Calculated properties

crystal  space group  functional  onset of direct absorption at 1 per μm [eV]  theoretical onset above band gap [eV]  onset of direct absorption at 10 per μm [eV]  direct absorption at 589 nm [per μm]  efficiency of an ideal solar cell 0.5 μm thick by direct absorption [%]
KNa(OH)2  I4/mcm  r2SCAN shifted to the HSE06 gap  5.64  0.23  6.42  0.00  0.0
Y₂CaF₈  C2/m  r2SCAN shifted to the HSE06 gap  9.46  0.11  10.39  0.00  0.0
WCa₂SrO₆  R3  r2SCAN shifted to the HSE06 gap  5.14  0.05  5.17  0.00  0.0
Li3FeIn2O6  C2/m  r2SCAN+U shifted to the HSE06 gap  3.85  0.17  4.52  0.00  0.2
YSiF₇  P2₁  r2SCAN shifted to the HSE06 gap  10.28  0.09  10.63  0.00  0.0
SrZr6O2F22  P63mc  r2SCAN shifted to the HSE06 gap  6.78  0.00  7.22  0.00  0.0
UCs₂SCl₅  I4mm  r2SCAN+U shifted to the HSE06 gap  3.18  0.13  3.75  0.00  2.8
Zn₃K₂O₄  C2/c  r2SCAN shifted to the HSE06 gap  3.14  0.02  4.22  0.00  3.1